DFT results

Formula & Symmetry & Theory & Remark & Result & experiment \\
\hline
LaYAl$_4$ intermetallic & F$\bar{4}$3m, no. 216 & phonons alone in r2SCAN, at 300 K & - & electron λ$_{mfp}$ (300 K, r2SCAN, any SOC correction applied) 3.3 nm; ρ$_{ph}$(300 K) from r2SCAN with any SOC correction 68.35 micro-ohm cm & - \\
ThPt2Ge2 & P4/nmm & r²SCAN & - & density 13.38 g/cm3; formation energy with respect to competing phases -59 meV per atom; cohesive energy per atom 6.00 eV atom⁻¹; N(E$_F$) 0.34 per eV per atom & - \\
BCs$_3$S$_3$ & P2$_1$/c, no. 14 & r²SCAN & - & density 3.52 g/cm3; formation energy with respect to competing phases -128 meV per atom; cohesive energy per atom 3.69 eV atom⁻¹ & - \\
ReIr$_3$ intermetallic & P6$_3$/mmc, no. 194 & r2SCAN, from the Fermi surface & - & average plasma frequency 5.70 eV & - \\
DyIr2Si2 & P4/nmm & r²SCAN & - & ρ$_{ph}$(300 K) along the best-conducting direction (r2SCAN) 31.37 micro-ohm cm & - \\
radium boride (RaB$_6$) & Pm$\bar{3}$m, no. 221 & r²SCAN & - & atomic volume 12 Å3/atom & - \\
Pb4Os6O19 & I23 & r²SCAN & - & density 9.66 g/cm3; formation energy with respect to competing phases 2 meV per atom; cohesive energy per atom 5.15 eV atom⁻¹; N(E$_F$) 0.12 per eV per atom & - \\
Ba$_3$Fe$_2$Ge$_4$O$_{14}$ & C2, no. 5 & Boltzmann equation in the hybrid HSE06 & without scattering by spins & ratio of κ$_L$ along the most conductive direction to that along the least conductive at room temperature (Boltzmann transport, HSE06) 1.40; smallest eigenvalue of the HSE06 κ$_l$ tensor at room temperature 1.78 W m-1 K-1; mean phonon thermal conductivity at room temperature from Boltzmann transport with the HSE06 hybrid functional 2.04 W m-1 K-1 & - \\
layered perovskite MoO$_4$Sr$_2$ & I4/mmm, no. 139 & r²SCAN & - & atomic volume 14 Å3/atom & - \\
In$_2$S$_2$Te & Cc, no. 9 & r2SCAN+rVV10 & - & total magnetic moment per atom 0.0 μB per atom & - \\
Co2Ge & Pnma & PBEsol & - & density 9.52 g/cm3; formation energy with respect to competing phases 1 meV per atom; N(E$_F$) 0.99 per eV per atom & Co2Ge (hexagonal, P63/mmc): density 8.91 g/cm³ (theoretical) \\
bixbyite In$_2$O$_3$ & Ia$\bar{3}$, no. 206 & HSE06 & - & theoretical minimum direct band gap 2.59 eV & band gap 2.9 eV (bixbyite) \\